Computed values

Formula	System	Method	Remark	Result
hydrogenation of hfac* by H2O* to hfacH* and OH* on Rh(100)	Hhfac: hexafluoroacetylacetone (enol), hfac: hexafluoroacetylacetonate	harmonic transition-state theory on r2SCAN+rVV10//rev-vdW-DF2	the same calculation in rev-vdW-DF2 missed its lab check on barriers; a lower minimum lies just before the saddle	log10 of the site-normalized forward rate constant in s⁻¹ at unit coverages, 200 °C 10.9; log10 of the site-normalized forward rate constant in s⁻¹ at unit coverages, 300 °C 10.8; log10 of the site-normalized forward rate constant in s⁻¹ at unit coverages, 400 °C 10.7
reaction IrCp(CO)2* → Ir(CO)2* + (Cp)* on Ir(211) precovered with 5.5 H per nm²	periodic surface cell of 1.82 square nanometres	harmonic transition-state theory on rev-vdW-DF2	this method missed its lab check on clean surfaces' barriers; an adsorbate's ring lies on the surface, and has nearly left its metal; the saddle is mainly another motion than the bond's breaking; may be too fast, as any rise to the separated fragments isn't counted	log10 of the rate constant of the forward reaction in s⁻¹ at 200 °C 11.2; log10 of the rate constant of the forward reaction in s⁻¹ at 300 °C 11.5; log10 of the rate constant of the forward reaction in s⁻¹ at 400 °C 11.8
loss of one H atom from adsorbed CH3OH to the Ru(0001) surface, leaving CH2OH* and H*, at a chlorine precoverage of 5.9 atoms per nm²	periodic surface cell of 1.02 square nanometres	harmonic transition-state theory on optB88-vdW//rev-vdW-DF2	the same calculation in rev-vdW-DF2 missed its lab check on clean surfaces' barriers	log10 of the rate constant of the forward reaction in s⁻¹ at 200 °C 3.3; log10 of the rate constant of the forward reaction in s⁻¹ at 300 °C 4.9; log10 of the rate constant of the forward reaction in s⁻¹ at 400 °C 5.9; log10 of the site-normalized backward rate constant in s⁻¹ at unit coverages, 300 °C 7.5
the reaction CHCC* → CH* + C2* on Al/Cu-terminated θ-CuAl2(101)	-	harmonic transition-state theory on rev-vdW-DF2	this method missed its lab check on barriers; the surface itself rearranges	log10 of the rate constant of the forward reaction in s⁻¹ at 200 °C -1.7; log10 of the rate constant of the forward reaction in s⁻¹ at 300 °C 0.8; log10 of the rate constant of the forward reaction in s⁻¹ at 400 °C 2.6; log10 of the site-normalized backward rate constant in s⁻¹ at unit coverages, 300 °C 8.6
the reaction Ni(CH2CHCH2)2* → Ni(CH2CHCH2)(CH2CHCH)* + H* on Al/Ni-terminated NiAl(110) precovered with 6.4 CH3 per nm²	0.94 nm² cell	harmonic transition-state theory on RPBE//rev-vdW-DF2	the barrier may be far too high, as the path may not begin at the reactant's lowest pose; may be too fast, as any rise to the separated fragments isn't counted; the reactant is unbound in this method, so this means little	log10 of the rate constant of the forward reaction in s⁻¹ at 200 °C -12.9; log10 of the rate constant of the forward reaction in s⁻¹ at 300 °C -8.6; log10 of the rate constant of the forward reaction in s⁻¹ at 400 °C -5.6
Ti(CH3)Cl3* → TiCl3* + CH3* on the Si-terminated C49-TiSi2(021) surface (a < c < b)	-	harmonic transition-state theory on rev-vdW-DF2	this method missed its lab check on barriers; an adsorbed state has a lower form, perhaps behind a barrier; DFT didn't follow the whole path	log10 of the rate constant of the forward reaction in s⁻¹ at 200 °C 7.3; log10 of the rate constant of the forward reaction in s⁻¹ at 300 °C 8.1; log10 of the rate constant of the forward reaction in s⁻¹ at 400 °C 8.6
the reaction Ni(CO)* → Ni* + CO* on Al-terminated Ni2Al3(10-11)	-	harmonic transition-state theory on optB88-vdW//rev-vdW-DF2	the same calculation in rev-vdW-DF2 missed its lab check on barriers	log10 of the rate constant of the forward reaction in s⁻¹ at 200 °C 3.5; log10 of the rate constant of the forward reaction in s⁻¹ at 300 °C 5.1; log10 of the rate constant of the forward reaction in s⁻¹ at 400 °C 6.2; log10 of the site-normalized backward rate constant in s⁻¹ at unit coverages, 300 °C 9.6
reaction Si2Cl6* → 2 SiCl3* on Si-terminated PtSi(011) (axes b < a < c) precovered with 5.7 Cl per nm²	periodic surface cell of 1.58 square nanometres	harmonic transition-state theory on RPBE//rev-vdW-DF2	the surface itself rearranges; the layer rearranges into a higher form than its reference, and a lower one may exist; a lower path, on which other bonds change too, may exist; may be too fast, as any rise to the separated fragments isn't counted; the reactant is unbound in this method, so this means little	log10 of the rate constant of the forward reaction in s⁻¹ at 200 °C -55.9; log10 of the rate constant of the forward reaction in s⁻¹ at 300 °C -44.1; log10 of the rate constant of the forward reaction in s⁻¹ at 400 °C -35.9
the reaction Si3H8* → SiH3SiH2* + SiH3* on Si-terminated IrSi(011) (axes b < a < c) precovered with 2.5 CH2CHCH2 per nm²	1.57 nm² cell	harmonic transition-state theory on RPBE//rev-vdW-DF2	it may split as it lands; the layer rearranges into a higher form than its reference, and a lower one may exist; the path may rise further; only an estimate, as no saddle converged; further bonds break past the saddle; the reactant is unbound in this method, so this means little	log10 of the rate constant of the forward reaction in s⁻¹ at 200 °C -7.1; log10 of the rate constant of the forward reaction in s⁻¹ at 300 °C -3.8; log10 of the rate constant of the forward reaction in s⁻¹ at 400 °C -1.5
the reaction CH3CH2I* → C2H5* + I* on Mo(110) precovered with 2.3 (EtCp) per nm²	1.75 nm² cell	harmonic transition-state theory on r2SCAN+rVV10//rev-vdW-DF2	the same calculation in rev-vdW-DF2 missed its lab check on clean surfaces' barriers; the barrier may be too high, as the path starts above the reactants' lowest state; the barrier may be too low, as DFT didn't follow the whole path	log10 of the rate constant of the forward reaction in s⁻¹ at 200 °C 10.6; log10 of the rate constant of the forward reaction in s⁻¹ at 300 °C 11.1; log10 of the rate constant of the forward reaction in s⁻¹ at 400 °C 11.4; log10 of the site-normalized backward rate constant in s⁻¹ at unit coverages, 300 °C -7.2
reaction SiCl* → Cl* + Si* on Ru/Si-terminated CsCl-type RuSi(110) precovered with 6.2 P per nm²	periodic surface cell of 0.97 square nanometres	harmonic transition-state theory on r2SCAN+rVV10//rev-vdW-DF2	the same calculation in rev-vdW-DF2 missed its lab check on clean surfaces' barriers; the barrier may be too high, as the path starts above the reactants' lowest state; the surface itself rearranges	log10 of the rate constant of the forward reaction in s⁻¹ at 200 °C 1.6; log10 of the rate constant of the forward reaction in s⁻¹ at 300 °C 3.6; log10 of the rate constant of the forward reaction in s⁻¹ at 400 °C 5.0
the reaction HBr* → Br* + H* on Al-terminated D023-ZrAl3(110)	-	harmonic transition-state theory on r2SCAN+rVV10//rev-vdW-DF2	the same calculation in rev-vdW-DF2 missed its lab check on barriers	log10 of the rate constant of the forward reaction in s⁻¹ at 200 °C 12.3; log10 of the rate constant of the forward reaction in s⁻¹ at 300 °C 12.3; log10 of the rate constant of the forward reaction in s⁻¹ at 400 °C 12.4; log10 of the site-normalized backward rate constant in s⁻¹ at unit coverages, 300 °C -4.8; log10 of the reactive uptake coefficient per gas-surface collision at T = 300 °C -0.1
reaction Si3H8* → SiH3SiH2* + SiH3* on Co/Si-terminated CoSi(100) precovered with 1.9 (EtCp) per nm²	periodic surface cell of 1.56 square nanometres	harmonic transition-state theory on optB88-vdW//rev-vdW-DF2	the same calculation in rev-vdW-DF2 missed its lab check on clean surfaces' barriers; it may split as it lands	log10 of the rate constant of the forward reaction in s⁻¹ at 200 °C 8.6; log10 of the rate constant of the forward reaction in s⁻¹ at 300 °C 9.3; log10 of the rate constant of the forward reaction in s⁻¹ at 400 °C 9.8
SiCl4* → SiCl3* + Cl* on the Si-terminated TaSi2(10-12) surface with 6.5 CH3O/nm² preadsorbed	periodic surface cell of 1.53 square nanometres	harmonic transition-state theory on r2SCAN+rVV10//rev-vdW-DF2	the same calculation in rev-vdW-DF2 missed its lab check on clean surfaces' barriers; the barrier may be too high, as the path starts above the reactants' lowest state; the surface itself rearranges; the layer rearranges into a higher form than its reference, and a lower one may exist; the barrier may be too low, as DFT didn't follow the whole path; may be too fast, as any rise to the separated fragments isn't counted	log10 of the rate constant of the forward reaction in s⁻¹ at 200 °C -2.5; log10 of the rate constant of the forward reaction in s⁻¹ at 300 °C 0.2; log10 of the rate constant of the forward reaction in s⁻¹ at 400 °C 2.2; decadic logarithm of the reactive sticking coefficient at 300 °C in the absence of blocking by the layer -13.0
formation of SiHBr2* and H* from adsorbed SiH2Br2 on (010)-oriented ScSi with Sc/Si surface termination (Miller indices for c < a < b)	-	harmonic transition-state theory on optB88-vdW//rev-vdW-DF2	the same calculation in rev-vdW-DF2 missed its lab check on barriers; an adsorbate has partly split; it probably has a faster way to split; further bonds break past the saddle	log10 of the rate constant of the forward reaction in s⁻¹ at 200 °C 6.3; log10 of the rate constant of the forward reaction in s⁻¹ at 300 °C 7.5; log10 of the rate constant of the forward reaction in s⁻¹ at 400 °C 8.4; log10 of the site-normalized backward rate constant in s⁻¹ at unit coverages, 300 °C 13.1